Calculated properties

Compound; Space group; System; Theory; Remark; Result
a-SiO2 terminated by OH at an areal density of 4.1 nm⁻²; -; gain peak (mostly the rock of CH3 bonded to C) in the infrared difference spectrum (after less before, reacting groups only, field normal to the surface, 20 cm-1 line width) of the step O-H* + SiMe3(NEt2) → O-SiMe2(NEt2)* + CH4, 1.5 nm² cell; r2SCAN+rVV10; "such values missed their lab check in r2SCAN+rVV10; one small patch, and a learned potential made the glass; the product may have lower forms"; harmonic frequency ω 1108 cm⁻¹
HfO2(-111) (monoclinic, hydroxylated, terminal OH 2.3/nm², bridging OH 2.3/nm²); -; "band of the symmetric Hf-O stretch of OH bonded to two Hf (mixed with the symmetric Hf-O stretch of O bonded to two Hf; 3 modes per cell) at the reacting site before the step (O)2HfCl2* + H2O → (O)2HfCl(OH)* + HCl (earlier: HfCl4 binds at O-H and loses Cl as HCl, then the grafted group loses Cl as HCl to another O-H), 1.3 nm² cell"; rev-vdW-DF2; "such values missed their lab check in r2SCAN+rVV10; less sure, as it couples to atoms that were held"; mean harmonic wavenumber weighted by IR intensity 465 cm⁻¹
bare W(110); -; "band of the antisymmetric deformation of CH3 bonded to N (the lower in wavenumber of 2 such; 2 modes per cell) at the reacting site after the step SiMe3(NMe2) → SiMe3* + NMe2*, 1.1 nm² cell"; PBEsol; "such values missed their lab check in r2SCAN+rVV10; the product may have lower forms"; mean harmonic wavenumber weighted by IR intensity 1298 cm⁻¹
bare Ir(111); -; "band of the rock of CH3 bonded to Ga (the 2nd highest in wavenumber of 3 such; 2 modes per cell) at the reacting site after the step GaMe3 → GaMe2* + Me*, 1.0 nm² cell"; PBEsol; "such values missed their lab check in r2SCAN+rVV10; the product may have lower forms"; mean harmonic wavenumber weighted by IR intensity 668 cm⁻¹
wurtzite GaN; -; vacancy–Si complex (V_Ga–Si_Ga), charge -2, C1 symmetry, local vibrational mode: the highest of 6 found about its light atoms, mainly a stretch of N-Si; RPBE at r2SCAN's lattice; the defect has a further local mode, which wasn't calculated; harmonic frequency ω 933 cm⁻¹
zinc blende GaAs; F-43m; O in an interstitial position (O_i), charge -2, Td symmetry, local vibrational mode: the only one, 3-fold degenerate; r2SCAN; -; "harmonic frequency ω 394 cm⁻¹; vibrational wavenumber in the harmonic approximation using a cell with 64 sites and a single k point 402 cm⁻¹; harmonic vibrational frequency with ¹⁸O substituted for ¹⁶O at the defect O atom 374 cm⁻¹"
adsorbate-free Ru(0001); -; "band of the rock of CH3 bonded to N (mixed with the Ta-N stretch of N bonded to two C, Ru and Ta; the 4th highest in wavenumber of 4 such; one mode per cell) at the reacting site after the step Ta(NMe2)5 → Ta(NMe2)4* + NMe2*, 1.0 nm² cell"; r2SCAN+rVV10; "such values missed their lab check in r2SCAN+rVV10; the product may have lower forms"; "harmonic frequency ω 540 cm⁻¹; harmonic wavenumber after deuteration (H → D) 468 cm⁻¹"
β-Si3N4(10-10) with 4.5 NH2/nm² and 4.5 NH/nm²; -; band of the antisymmetric N-H stretch of NH2 bonded to Si (one mode per cell) at the reacting site after the step N-H* + Hf(NMe2)4 → N-Hf(NMe2)3* + HNMe2, 1.3 nm² cell; r2SCAN+rVV10; "such values missed their lab check in r2SCAN+rVV10; the product may have lower forms"; "harmonic frequency ω 3616 cm⁻¹; band position with Morse anharmonic correction 3458 cm⁻¹; harmonic wavenumber after deuteration (H → D) 2667 cm⁻¹"
C-type Y2O3; -; O–H complex (O_i–H_i), charge +1, C1 symmetry, local vibrational mode: the 4th highest of 4, a bend or wag of H across its bond to O; r2SCAN; the structure may be metastable in r2SCAN; "harmonic frequency ω 834 cm⁻¹; harmonic LVM frequency with one ¹⁶O located 0.99 Å from the defect H replaced by ¹⁸O 833 cm⁻¹"
(2×1)-reconstructed Ge(100) surface with each dimer capped by one SH and one H and all SH on the same side of the row; -; "band of the torsion of CH3 bonded to N (mixed with the skeletal bend at Hf bonded to three N and S; 2 modes per cell) at the reacting site after the step S-H* + Hf(NMe2)4 → S-Hf(NMe2)3* + HNMe2, 1.3 nm² cell"; r2SCAN+rVV10; the product may have lower forms; "mean harmonic wavenumber weighted by IR intensity 310 cm⁻¹; harmonic wavenumber after deuteration (H → D) 271 cm⁻¹"
ZrHfO4; Pc; Si–N complex (Si_Hf–N_O), polar orthorhombic phase, Hf and Zr in alternate (001) planes, charge +2, at a 4-fold site of O, C1 symmetry, local vibrational mode: the highest of 4, mainly a stretch of O-N; PBEsol at r2SCAN's lattice; its lab check passed, but had no case like this; harmonic frequency ω 1077 cm⁻¹
otherwise H-terminated Si(110); -; "gain peak (mostly the Si-H stretch of SiH bonded to three Si; the higher in wavenumber of 2 such) in the infrared difference spectrum (after less before, reacting groups only, field normal to the surface, 20 cm-1 line width) of the step GaCl3(g) → GaCl2* + Cl* (at two bonded surface atoms (bare Si and bare Si)), 1.3 nm² cell"; r2SCAN+rVV10; the product may have lower forms; harmonic frequency ω 2180 cm⁻¹
pristine amorphous InGaZnO4; -; band of the antisymmetric C-H stretch of CH3 bonded to Ga (2 modes per cell) at the reacting site after the step AlMe2* → AlMe* + Me* (earlier: AlMe3 monomer dissociates at its bond to Me), 1.2 nm² cell; rev-vdW-DF2; "such values missed their lab check in r2SCAN+rVV10; one small patch, and a learned potential made the glass; the product may have lower forms"; mean harmonic wavenumber weighted by IR intensity 3042 cm⁻¹
AlN(10-10) passivated with one OH group on every outermost Al and one H atom on every outermost N; -; band of the Al-O stretch of OH bonded to Al (2 modes per cell) at the reacting site after the step O-H* + MoO2Cl2 → O-MoO2Cl* + HCl, 0.9 nm² cell; r2SCAN+rVV10; the product may have lower forms; "mean harmonic wavenumber weighted by IR intensity 779 cm⁻¹; harmonic wavenumber after deuteration (H → D) 791 cm⁻¹"
bare Mo(110); -; loss peak (mostly the O-C stretch of CH3 bonded to O) in the infrared difference spectrum (after less before, reacting groups only, field normal to the surface, 20 cm-1 line width) of the step OMe* → H2C=O* + H* (earlier: OMe is adsorbed alone), 1.1 nm² cell; r2SCAN+rVV10; "such values missed their lab check in r2SCAN+rVV10; the product may have lower forms"; harmonic frequency ω 1005 cm⁻¹